DFT results

Formula & Space group & Method & Result \\
\hline
monoclinic Ag2SrSiSe2S2 & #5 & r2SCAN & formation energy per atom -0.9 eV atom⁻¹ \\
hexagonal AlPt2La & #194 & r2SCAN & DOS at the Fermi level 0.46 per eV per atom \\
monoclinic HfPu2K3Se6 & #12 & r2SCAN+rVV10 & EFG V_zz (Hf) -2.05 ×10²¹ V/m²; hafnium electric field gradient (EFG) asymmetry parameter 0.51; unsigned quadrupole coupling constant (QCC) of Hf 167 MHz; highest-frequency Hf NQR line 34.8 MHz \\
MnZr4Se8 & C2/m & r2SCAN & ⟨q_Bader⟩(Mn) 1.10 e; ⟨q_Bader⟩(Zr) 1.92 e; ⟨q_Bader⟩(Se) -1.10 e \\
monoclinic Sc2Se2O10Te & #14 & r2SCAN & Se 4p electron count per atom (filled states) 1.7; occupied Se 4p band centre relative to the VBM -5.35 eV; O 2p electron count per atom (filled states) 4.9; occupied O 2p band centre relative to the VBM -2.53 eV \\
tetragonal potassium hexafluorobismuthate(V) & #132 & r2SCAN & unsigned quadrupole coupling constant (QCC) of Bi 46.8 MHz; highest-frequency Bi NQR line 7.80 MHz \\
tetragonal Ga2ZnIrSr & #123 & r2SCAN & net magnetization 0.1 Bohr magnetons per atom \\
Zn5GaAl6 & C2/m & r2SCAN & first-neighbor distance r(Zn–Al) 2.74 Å; first-neighbor distance r(Ga–Al) 2.78 Å \\